| formula | symmetry | system | functional | theoretical min. direct gap [eV] |
|---|---|---|---|---|
| Bi₂SSe₂ | Pnma, no. 62 | (001) surface, 5.8 Å film | MS0 | 1.159 |